Within r2SCAN, ordered MgS0.5Se0.5 (#166) (remark: doubtful: two programs disagree under PBEsol) is found to have a basal-plane (⊥ c) lattice thermal conductivity at T = 300 K of 5.529 W/(m·K).
ZrO2 (P42/nmc) was studied in r2SCAN (remark: doubtful), where its basal-plane (⊥ c) lattice thermal conductivity at T = 300 K equals 5.956 W/(m·K). As measured, it has a thermal conductivity of 2.5 W/(m K) (tetragonal, ceramic, 293 K, Y2O3-stabilised (Y-TZP)).
Within PBEsol, AgCuHgSiSe4 (#82) (remark: doubtful) is found to have a basal-plane (⊥ c) lattice thermal conductivity at T = 300 K of 0.942 W/(m·K).
ordered ZnSe0.5S0.5 (#115) (2/2 superlattice) was studied in r2SCAN, where its basal-plane (⊥ c) lattice thermal conductivity at T = 300 K equals 17.21 W/(m·K), its lattice thermal conductivity κ_L along c at 300 K equals 14.45 W/(m·K) and its mean κ_lat of the monoisotopic crystal at T = 300 K equals 17.06 W/(m·K).
Within PBEsol, antifluorite lithium oxide (uniaxial [111] strain of +1.5%) (remark: doubtful) is found to have a basal-plane (⊥ c) lattice thermal conductivity at T = 300 K of 19.80 W/(m·K), a lattice thermal conductivity κ_L along c at 300 K of 18.15 W/(m·K) and a mean κ_lat of the monoisotopic crystal at T = 300 K of 19.82 W/(m·K).